{"formula": "O(2×1)/Mo(110) with threefold-hollow adsorption at θ_O = 0.5", "case": "surface Mo atom (bonded to O and 10 Mo, and to N of the adsorbate; 1.1 Å below the adsorbate-free surface's top heavy atom) beside intact adsorbed benzotriazole, adsorbed at a surface density of 0.89 × 10¹⁴ per cm²", "xc": "r2SCAN+rVV10", "Mo-O bond distance [angstrom]": 2.16, "shortest Mo–Mo bond length [angstrom]": 2.59, "longest Mo–Mo bond length [angstrom]": 3.23, "Mo–N bond length to the adsorbate [angstrom]": 2.11}
{"formula": "Nb2C", "sg": "Pnma, #62", "case": "crystal structure from r²SCAN, cell edges b, c, a in order of increasing length", "xc": "LAK", "Sharvin conductance per unit area through the (111) plane [×10¹⁵ S/m²]": 0.198}